Calculated properties

crystal  space group  case  method  remark  substitution energy [eV]
Ga2AlAs3  Imm2  Te substituting for As (next to 2 Al and 2 Ga), 1 in 15  MACE-MPA-0+D3(BJ) (machine-learned potential)  -  0.28
Ba3SrH6N2Se12  P-6  P substituting for Se (2-fold site), 1 in 12  r2SCAN  -  0.62
CdInGaSe4  I-4  Sn substituting for Ga, 1 in 5  PET-OMat-S (machine-learned potential)  -  0.90
Mg4GeSiO8  Ima2  Na-on-Mg substitution (site 1 of 4), 1 out of 8  MACE-MPA-0 (machine-learned potential)  -  3.53
A15 Mo3Si  Pm-3n  Ga-on-Si substitution, 1 out of 8  PET-OMat-S (machine-learned potential)  -  0.68
alpha-Si3N4  P31c  O-on-N substitution (site 1 of 4), 1 out of 16  PBEsol  -  0.86
SnCuO2  P4mm  Li substituting for Cu, 1 in 8  rVV10  -  -2.18
HfSe2  P-3m1  Zr-on-Hf substitution, -1.5% biaxial strain in the (0001) plane, 1/9 doping  SevenNet-0 (machine-learned potential)  doubtful: it includes the strain energy of another functional's geometry  0.12
Ga2Al2N3P  P3m1  S substituting for P, 1 in 4  LDA  doubtful: it includes the strain energy of another functional's geometry  -0.91
AlInGa2O6  R3  Sn-on-Al substitution, 1 out of 4  r2SCAN  -  5.72
zinc-blende GeC  -  P-on-Ge substitution, 1 out of 16  r2SCAN  -  0.98
Lu2Zn17  R-3m  Al-on-Zn substitution (10-fold site), 1 out of 34  r2SCAN  doubtful: it includes the strain energy of another functional's geometry  0.06